TaW (No. 227), temperature: 600 K | r2SCAN | median phonon mean free path for heat conduction 57 nm | median group velocity vg of the heat carriers 2.4 km/s | median phonon lifetime (heat-carrying modes) 22 ps